Computed values

formula & space group & case & method & remark & result \\
\hline
hexagonal boron nitride & - & silicon–vacancy defect pair (SiB–VB), at the measured lattice, charge 0, atom: N with 2 N at 1.40 to 1.46 Å and 1 Si at 1.85 Å, part of the defect & r²SCAN & - & net Bader charge on N in the ground state -0.62 e; Bader charge difference Δq of N (defective minus pristine crystal) 1.60 e \\
β-Ga2O3 & C2/m & N on O's site next to Ti on Ga's site, charge 0, on the O site with 3 Ga at 1.84 to 1.94 Å and the Ga site with 6 O at 1.94 to 2.07 Å, atom: N with 1 Ti at 1.80 Å and 2 Ga at 1.85 Å, part of the defect & r²SCAN & - & net Bader charge on N in the ground state -1.47 e \\
metal-insulator-metal stack (amorphous HfO$_2$, Ti$_3$AlC(001) electrodes) & - & added N atom (bonded to 1 Al at 1.84 Å, 2 Hf at 2.04 to 2.10 Å and 1 Ti at 2.44 Å; 1.6 Å into the amorphous HfO2 from the electrode's outer plane) at N on O's site (1.6 Å into the amorphous HfO2 from the electrode's outer plane) in a stack & r²SCAN & one small model of the interface; the stack's own moments are left out & ground-state net Bader charge on the nitrogen atom -1.97 e; electron gain on the core-hole atom in bands within about 1 eV of the Fermi level -0.02 \\
MgO & Fm-3m & Ga on Mg's site next to N on O's site, charge 0, atom: N with 1 Ga at 1.92 Å and 5 Mg at 2.09 to 2.13 Å, part of the defect & r²SCAN & - & net Bader charge on N in the ground state -2.11 e \\
sinoite (disilicon dinitride oxide) & - & copper-on-silicon substitution (CuSi), defect charge of -3 & r²SCAN & - & net atomic charge from Bader analysis for one N atom 1.9 Å from the center of the defect -2.22 e; mean QTAIM charge q(N) of 2 atoms 2.0 Å from the centre of the defect -2.22 e; net atomic charge from Bader analysis for one O atom 2.0 Å from the center of the defect -1.54 e; mean QTAIM charge q(Si) of 2 atoms 2.9 Å from the centre of the defect 3.15 e; mean QTAIM charge q(Si) of 3 atoms 3.0 Å from the centre of the defect 3.14 e; mean QTAIM charge q(Si) of 2 atoms 3.1 Å from the centre of the defect 3.12 e \\
hydroxylated monoclinic HfO2(-111), with 2.3 terminal OH, 2.3 bridging OH and 2.3 H2O per nm² & - & N atom (in C6H18N3Sn; bonded to 2 C and Sn, and to Hf of the surface) of the adsorbed product of the step O-H* + Sn(NMe2)4 → O-Sn(NMe2)3* + HNMe2, coverage 0.76 per nm² & r2SCAN on r2SCAN+rVV10 geometries & the product may have lower forms & net Bader charge of the nitrogen atom in the ground state -1.27 e; N Bader charge (core-hole state, incl. hole charge) -1.20 e; increase in the adsorbate's Bader electron population with the core hole (an overestimate of the charge transfer) 0.22 \\
Ir(111)-(2×2)-O (θ = 1/4, fcc sites) & - & N atom (bonded to 2 H and C, and to Ir of the surface; donating 2 H bonds to O) of intact adsorbed MeNH2, 0.98 nm⁻² coverage & r2SCAN on r2SCAN+rVV10 geometries & - & net Bader charge of the nitrogen atom in the ground state -1.14 e; N Bader charge (core-hole state, incl. hole charge) -1.25 e; increase in the adsorbate's Bader electron population with the core hole (an overestimate of the charge transfer) 0.41 \\
gallium mononitride & - & cadmium–fluorine defect pair (CdGa–FN), defect charge of -1 & r²SCAN & - & net atomic charge from Bader analysis for one N atom 3.1 Å from the center of the defect -1.58 e; net atomic charge from Bader analysis for one Ga atom 3.1 Å from the center of the defect 1.62 e; net atomic charge from Bader analysis for one Ga atom 3.2 Å from the center of the defect 1.61 e; net atomic charge from Bader analysis for one Ga atom 3.4 Å from the center of the defect 1.62 e; net atomic charge from Bader analysis for one N atom 3.5 Å from the center of the defect -1.61 e; net atomic charge from Bader analysis for one Ga atom 3.5 Å from the center of the defect 1.63 e \\
molybdenum hemicarbide & Pbcn, #60 & N$_{\mathrm{i}}$ diffusion, kick-out ground state N_C, highest-energy saddle point along [001], 4 Mo nearest neighbours & r²SCAN & - & QTAIM atomic charge q(N) -1.29 e; nitrogen atomic volume V from Bader partitioning 9.2 Å3 \\
hydroxylated ($\bar{1}$11) surface of monoclinic ZrO$_2$ with 4.5 bridging OH groups per nm² & - & N atom (bonded to C and N, and to Zr of the surface) of intact adsorbed 1,2,4-triazole, 0.75 nm⁻² coverage & r2SCAN on r2SCAN+rVV10 geometries & - & net Bader charge of the nitrogen atom in the ground state -0.82 e; N Bader charge (core-hole state, incl. hole charge) -0.81 e; increase in the adsorbate's Bader electron population with the core hole (an overestimate of the charge transfer) 0.13 \\
(0001) surface of ruthenium with every fcc hollow occupied by one hydrogen atom & - & N atom (bonded to 2 C and Al) of intact adsorbed Al(NMe2)3, 0.99 nm⁻² coverage & r2SCAN on r2SCAN+rVV10 geometries & a bond of the surface opens & net Bader charge of the nitrogen atom in the ground state -1.47 e \\
amorphous SiO$_2$ bearing 4.1 fluorine atoms per square nanometer & - & N atom (bonded to 2 C and Hf; N-C 1.44 to 1.46 Å, N-Hf 2.03 Å) of intact adsorbed HfCp(NMe2)3, 0.69 nm⁻² coverage & r2SCAN on r2SCAN+rVV10 geometries & one small patch, and a learned potential made the glass; the surface is metastable, as it has a lower form & net Bader charge of the nitrogen atom in the ground state -1.28 e; N Bader charge (core-hole state, incl. hole charge) -1.19 e; increase in the adsorbate's Bader electron population with the core hole (an overestimate of the charge transfer) 0.08 \\
a-Al$_2$O$_3$ with OH coverage of 7.2 nm⁻² & - & N atom (bonded to 2 H and C, and to Al of the surface; donating an H bond to O) of intact adsorbed (3-aminopropyl)triethoxysilane, 0.45 nm⁻² coverage & r2SCAN on r2SCAN+rVV10 geometries & one small patch, and a learned potential made the glass; the surface is metastable, as it has a lower form & net Bader charge of the nitrogen atom in the ground state -1.32 e; N Bader charge (core-hole state, incl. hole charge) -1.30 e; increase in the adsorbate's Bader electron population with the core hole (an overestimate of the charge transfer) 0.12 \\
a-InGaZnO$_4$ with OH coverage of 6.9 nm⁻² & - & N atom (in C8H20N2OTa; bonded to C and Ta) of the adsorbed product of the step O-Ta(NtBu)(NEt2)2* + H2O → O-Ta(NtBu)(NEt2)(OH)* + HNEt2 (earlier: Ta(NtBu)(NEt2)3 binds at O-H and loses NEt2 as HNEt2), 0.86 nm⁻² coverage & r2SCAN on r2SCAN+rVV10 geometries & one small patch, and a learned potential made the glass; the surface is metastable, as it has a lower form; the product may have lower forms & net Bader charge of the nitrogen atom in the ground state -1.28 e; N Bader charge (core-hole state, incl. hole charge) -1.14 e; increase in the adsorbate's Bader electron population with the core hole (an overestimate of the charge transfer) 0.22 \\
clean (100) surface of TiN & - & surface N atom (bonded to 5 Ti, and to Al of the adsorbate; level with the adsorbate-free surface's top heavy atom) beside the adsorbed product of the step AlCl3 → AlCl2* + Cl*, 0.86 nm⁻² coverage & r2SCAN on r2SCAN+rVV10 geometries & the product may have lower forms & net Bader charge of the nitrogen atom in the ground state -1.94 e; N Bader charge (core-hole state, incl. hole charge) -1.58 e \\
bare AlN(10-10) & - & surface N atom (bonded to 3 Al, and to C of the adsorbate; 0.1 Å above the adsorbate-free surface's top heavy atom) beside intact adsorbed CF2, coverage 1.08 per nm² & r2SCAN on r2SCAN+rVV10 geometries & at best metastable, as a reacted form is lower & net Bader charge of the nitrogen atom in the ground state -1.95 e; N Bader charge (core-hole state, incl. hole charge) -1.55 e \\
(OH + H)/Si$_{0.5}$Ge$_{0.5}$(100) (Si–OH and Ge–H on each dimer, alternate sides of the row) & - & N atom (in C8H25N4Zr; bonded to 2 C and Zr; one of 3 alike) of reacted Zr(NMe2)4 (turned into C8H25N4Zr (with H from the slab, on O)), 0.82 nm⁻² coverage & r2SCAN on r2SCAN+rVV10 geometries & one random arrangement of the alloy; other products may be lower & net Bader charge of the nitrogen atom in the ground state -1.33 e; N Bader charge (core-hole state, incl. hole charge) -1.22 e; increase in the adsorbate's Bader electron population with the core hole (an overestimate of the charge transfer) 0.14; difference between the highest and lowest initial-state N 1s shifts of like atoms 0.52 eV \\
zinc-blende ZnSe & F-43m & Cl on Se's site next to N on Se's site, charge 0, atom: N with 4 Zn at 1.92 to 1.99 Å, part of the defect & r²SCAN & - & net Bader charge on N in the ground state -1.44 e \\
clean (0001) surface of β-Si$_3$N$_4$ & - & surface N atom (bonded to 2 Si, and to W of the adsorbate; 0.2 Å below the adsorbate-free surface's top heavy atom) beside the adsorbed product of the step WF5* → WF4* + F* (earlier: WF6 dissociates at its bond to F), 0.67 nm⁻² coverage & r2SCAN on r2SCAN+rVV10 geometries & the surface is metastable, as it has a lower form; the product may have lower forms & net Bader charge of the nitrogen atom in the ground state -1.77 e \\
bare Ta(110) & - & N atom (in C2H5N; bonded to 2 C, and to 3 Ta of the surface) of reacted SiMe2(NMe2)2 (split into C4H12NSi (on Ta), C2H5N (on Ta) and H (on Ta)), coverage 0.81 per nm² & r2SCAN on r2SCAN+rVV10 geometries & other products may be lower & net Bader charge of the nitrogen atom in the ground state -1.32 e; N Bader charge (core-hole state, incl. hole charge) -1.24 e; increase in the adsorbate's Bader electron population with the core hole (an overestimate of the charge transfer) 0.62 \\
clean cubic TaN(100) in a distorted geometry & - & surface N atom (bonded to 4 Ta, and to Sn of the adsorbate; 0.3 Å above the adsorbate-free surface's top heavy atom) beside intact adsorbed Sn(NMe2)4, 0.65 nm⁻² coverage & r2SCAN on r2SCAN+rVV10 geometries & the thin slab distorts; the surface is metastable, as it has a lower form; at best metastable, as a reacted form is lower & net Bader charge of the nitrogen atom in the ground state -1.58 e; N Bader charge (core-hole state, incl. hole charge) -1.37 e \\
tungsten hemicarbide & P$\bar{3}$1m, #162 & interstitial nitrogen atom (N$_{\mathrm{i}}$), N in another low-energy site, 6×W + 1×C coordination, host C moved off the lattice sites, 2.02 Å away from the nearest ideal W site & r²SCAN & - & QTAIM atomic charge q(N) -1.60 e; nitrogen atomic volume V from Bader partitioning 8.6 Å3 \\